At the r²SCAN+rVV10 level, polar orthorhombic (Pca21) Hf0.5Zr0.5O2 with Ga on 6.25% of the cation sites and compensating vacancies on 1.56% of the O sites (no applied stress, one SQS realization with cell contents Hf15Zr15Ga2O63) (remark: not checked against measurements) shows a bulk modulus (Voigt–Reuss–Hill average) of 206 GPa and a polycrystalline shear modulus in the Hill approximation of 97 GPa. According to HSE06, ZrO2 (Pca2₁) doped with Ce at 3.12% of the cation sublattice (no applied stress, one SQS realization with cell contents Zr31CeO64) (remark: not checked against measurements) has a bulk modulus (Voigt–Reuss–Hill average) of 208 GPa and a polycrystalline shear modulus in the Hill approximation of 107 GPa.